Calculated properties

crystal & symmetry & system & theory & remark & result \\
\hline
low-cristobalite SiO2(101) (single-silanol coverage: 4.9 nm⁻²) & - & band of the O-H stretch of weakly hydrogen-bonded OH bonded to Si (one mode per cell) at the reacting site after the step O-H* + SiH2I2 → O-SiH2I* + HI, 1.6 nm² supercell & DFT-PBEsol & such values missed their lab check in r2SCAN+rVV10; the product may have lower forms & harmonic wavenumber 3508 cm-1 \\
amorphous In-Ga-Zn oxide (In:Ga:Zn = 1:3:6) & - & O atom (bonded to 2 Ga and 1 Zn; 3.88 Å from the defect) at interstitial H (charge -1; as a hydroxyl; nearest metals Ga at 2.3 Å, Zn at 2.3 Å, Zn at 2.6 Å, Zn at 2.7 Å and Zn at 2.8 Å) & DFT-r2SCAN & not checked against measurements; a learned potential made the glass; metals trap two of the electrons, and in HSE06 such forms are almost never as stable as charge +1; without the cell's charged background, about 0.2 eV higher per unit of positive charge; with the core hole its sign may differ & initial-state O 1s binding-energy shift (relative to its element's mean in the defect-free film) 0.00 eV; initial-state O 1s binding-energy shift (relative to the same atom without the defect) -0.45 eV \\
zinc-blende CdTe & F-43m & As on Te's site next to a vacancy of Te, charge +1 & DFT-r2SCAN & - & Bader charge of Cd (one atom 2.0 Å from the defect's centre) 0.53 e; Bader charge of Cd (mean over 2 atoms 3.5 Å from the defect's centre) 0.58 e; Bader charge of Te (mean over 2 atoms 4.0 Å from the defect's centre) -0.58 e; Bader charge of Cd (mean over 2 atoms 4.2 Å from the defect's centre) 0.56 e; Bader charge of Cd (one atom 4.7 Å from the defect's centre) 0.57 e; Bader charge of Te (one atom 5.2 Å from the defect's centre) -0.59 e \\
CH2C adsorbed on C-precovered Ir(111) with 3.9 C atoms per nm² & - & 1.03 nm² surface supercell & rev-vdW-DF2 & the search may have missed a lower arrangement of the layer & shortest bond from adsorbate C to surface Ir 1.99 Å; C-C bond length within the adsorbate 1.41 Å; C-H bond length within the adsorbate 1.09 Å \\
monoclinic gallium oxide & - & hydrogen–oxygen complex (H_i–O_i), net spin moment: 1 μB for charge +2, 0 μB for charge +1 & DFT-HSE06 & the pair isn't bound at some charges; such energies were too low in their lab check & vertical emission energy if radiative (electron capture at charge +2) 1.55 eV \\
amorphous Ga-Zn-O with Ga:Zn = 5:1 & - & Zn atom (bonded to 4 O; 2.76 Å from the defect) at interstitial H (charge -1; as H on metal; nearest metals Ga at 1.6 Å, Zn at 2.2 Å, Zn at 2.8 Å, Ga at 2.9 Å and Ga at 3.0 Å) & HSE06 on r²SCAN geometries & such values missed their lab check; a learned potential made the glass; usually not the lowest form at this charge & quadrupole coupling C_Q of ⁶⁷Zn 21.3 MHz \\
zinc-blende CdS & F-43m & Au on Cd's site, in the growth that favours it most, with chemical potentials relative to the elements of -0.08 eV for Au and -1.44 eV for Cd & r²SCAN with HSE06 band edges & an unsure finite-size correction; not checked against measurements & formation energy with Fermi level at valence band top (charge +3) 1.20 eV \\
Si2N2O (disilicon dinitride oxide) & - & N knock-on, sinoite lattice with c < b < a, 3-fold Si-coordinated site, cell size 200 atoms, temperature 0 K, [0.24 -0.08 -1] knock-on, 35° off the vector to a bonded neighbour, Si atom 1.4 Å ahead with a lateral offset of 1.0 Å, one simulation with 20.6 eV transferred to the struck atom & r²SCAN molecular dynamics & - & kinetic energy of the struck atom (at 292.48 fs) 0.02 eV \\
MoN (molybdenum mononitride) & No. 62 & Sn impurity, chemical-potential range limited by precipitation of the pure elements or by vacancies forming spontaneously, without other compounds as competing phases & PBEsol on r²SCAN geometries & not checked against measurements; the perfect host can distort, which makes this less sure; this route is in doubt & equilibrium activation energy of diffusion as an interstitial, from its most stable site (Mo-rich) 9.85 eV; equilibrium activation energy of diffusion as an interstitial, from its most stable site (N-rich) 10.92 eV \\
diamond (carbon) & - & substitutional gadolinium atom (GdC), 1 × 10²⁰ cm⁻³ neutral defects, each with 1 unpaired spin & r²SCAN + T-matrix and Boltzmann transport & this method missed its lab check; leaves out scattering by the defect's spin or reorientation; the force constants are rough; its structure depends on the supercell's size & mean phonon-defect scattering rate (4 THz) 330 ns⁻¹; mean phonon-defect scattering rate (6 THz) 43 ns⁻¹; mean phonon-defect scattering rate (8 THz) 47 ns⁻¹; mean phonon-defect scattering rate (12 THz) 120 ns⁻¹; mean phonon-defect scattering rate (16 THz) 190 ns⁻¹; mean phonon-defect scattering rate (24 THz) 160 ns⁻¹ \\
the gas-phase ion-pair formation e⁻ + Nb(NtBu)Br → NbBr⁻ + NtBu⁺ (rearranged) + e⁻ & - & - & CCSD(T)//ωB97X-D3(BJ) & not checked against measurements; some of this molecule's thresholds have a large triples correction; a ground state's spin is unsure & thermochemical threshold energy at 0 K 10.74 eV \\
inverse spinel zinc orthostannate & No. 91 & substitutional ruthenium impurity at the tin site (RuSn) & DFT-HSE06 & - & zero phonon line (hole capture at charge 0) 1.72 eV; relaxation energy (hole capture at charge 0) 0.70 eV; mean phonon energy (hole capture at charge 0) 68 meV; lower bound on the Huang Rhys factor (hole capture at charge 0) 10.3; classical barrier to nonradiative capture (hole capture at charge 0) 0.37 eV; emission peak if radiative (hole capture at charge 0) 1.02 eV \\
Ge dangling bond (Ge_3≡Ge•) with added H near the GeO2/Ge(001) interface & - & Ge side of interface 2, d = 1.4 Å & DFT-r2SCAN & one site in one model; shallow levels aren't counted; a lower structure may be missing & stable charge across the gap of Ge 0.00 e \\
Mo3Al & Pm-3n & V migration by the vacancy mechanism, on Mo's site, paired with a vacancy of Mo & PBEsol on r²SCAN geometries & not checked against measurements; an upper bound; activation energies built on it missed their lab check & migration barrier (in all three dimensions) 3.26 eV; top of the highest hop in which the guest moves (above the lowest guest-vacancy pair) 3.06 eV \\
AlAs (space group F-43m) doped with 6.8×10²⁰ cm⁻³ Cd occupying 3.12% of the Al sublattice & - & non-SOC calculation, ordered array of neutral impurities, host at its undoped r2SCAN lattice constants & HSE06 on r²SCAN geometries & not checked against measurements & spectral weight kept by the unfolded band (at the Fermi surface) 69 %; share of the band on Cd (at the Fermi surface) 6.1 %; share of the band on the replaced atom before doping (at the Fermi surface) 0.5 % \\
reaction Rh(CH2CHCHCH2)(Cp)* → Rh(CH2CHCCH2)(Cp)* + H* on Rh(111) precovered with 12.7 H per nm² & - & 1.57 nm² surface supercell & RPBE//rev-vdW-DF2 & the barrier may be too high, as the path starts above the reactants' lowest state; it binds differently on the clean surface & energy of the transition state less that on the clean surface, both relative to the gas 1.82 eV \\
the aqueous cleavage of the Ge-Ge bond of GeH(GeH3)2-GeH3 (a cluster model of germanium) by water (helped by H3PO4) & - & 3 further explicit waters, etchant at 1 mol/L, direct path with no adduct & ωB97M-V/SMD//B3LYP-D4 & this method missed its lab check & Gibbs energy of the reactant complex relative to the separated reactants (25 °C) 22.7 kJ/mol; Gibbs energy of the intermediate relative to the separated reactants (with the bond broken and a new group on the center, 25 °C) 167.7 kJ/mol; Gibbs energy of the product complex relative to the separated reactants (25 °C) 45.9 kJ/mol \\
B1 lead sulfide & - & substitutional tin impurity at the sulfur site (SnS), atoms exchanged with reservoirs of the pure elements & DFT-HSE06 & a lower state may be missing; not checked against measurements & formation energy with Fermi level in mid gap 3.27 eV; most stable charge with Fermi level in mid gap -2 e; formation energy with Fermi level at valence band top (charge -2) 4.07 eV \\
InGaZnO4 & P2/m & Mg on Zn's site next to a vacancy of In, with its cations ordered, on the In site with 6 O neighbours at a mean 2.19 Å, net spin 1 μB at charge 0 and 2 μB at charge -1, in a metastable form at charge 0 & DFT-HSE06 & the same atoms are lower as another defect; may be a broken-symmetry spin state; the pair isn't bound at some charges; depends on the cell's size; such energies were too low in their lab check & vertical emission energy if radiative (electron capture at charge 0) 2.05 eV; vertical photoionization energy (hole release from charge 0) 0.97 eV \\
GaAs & F-43m & Ni on Ga's site at the perfect screw dislocation, Burgers vector 1/2⟨110⟩, line along ⟨110⟩, core structure: glide set, reconstructed with a double period, one defect per 16.0 Å of line & DFT-r2SCAN & - & distance from Ni to its nearest atom (in the bulk, charge -1) 2.35 Å; Löwdin charge of Ni (in the bulk, charge -1) 0.81 e; Hirshfeld moment of Ni (in the bulk, charge -1) 1.25 μB \\
Ru(0001), with a quarter layer of O in hcp hollows (2×2) & - & band of the symmetric Ru-F stretch of F bonded to two Ru (one mode per cell) at the reacting site after the step WF6 → WF5* + F*, 1.0 nm² cell & rev-vdW-DF2 & not checked against measurements; the product may have lower forms & infrared intensity (per cell, field normal to the surface) 3.5 km/mol \\
dissociation of adsorbed SiH4 into SiH3* and H* on Si-terminated TaSi2(10-12) bearing 7.9 CH3O per nm² & - & 1.53 nm² surface supercell & RPBE//rev-vdW-DF2 & the layer has a lower arrangement that the search missed; the surface itself rearranges; counts from the reactant's rearranged layer; the top may be too high, as its layer is in a higher form than the reactant's; the search may have missed a lower arrangement of the layer; may include a further rebuilding of the surface; it binds differently on the clean surface & energy of the transition state less that on the clean surface, both relative to the gas 1.64 eV \\
bilayer of GaSe-type Ga2SSe (Se-Ga-Ga-S from the bottom) on HfS2 in AbC BaaB stacking & - & anion positions in capital letters, lowest plane first, strained to remove the lattice mismatch & rev-vdW-DF2 with spin-orbit coupling & not checked against measurements & valence band maximum relative to the vacuum above (at Γ) -6.203 eV; share of the valence band maximum on layer 1 from the bottom 0.00 %; share of the valence band maximum on layer 2 from the bottom 100 %; conduction band minimum relative to the vacuum above (at M) -5.578 eV; share of the conduction band minimum on layer 1 from the bottom 99 %; share of the conduction band minimum on layer 2 from the bottom 1 % \\
polar orthorhombic (Pca21) Hf0.5Zr0.5O2 with La on 12.5% of the cation sites and compensating vacancies on 3.12% of the O sites & - & on a (001) polar-phase template at -2% epitaxial strain, in its own energetically favored orientation, one Hf14Zr14La4O62 quasirandom configuration & DFT-r2SCAN & not checked against measurements & shortest edge of the pseudocubic cell 5.023 Å; middle edge of the pseudocubic cell 5.202 Å; longest edge of the pseudocubic cell 5.338 Å \\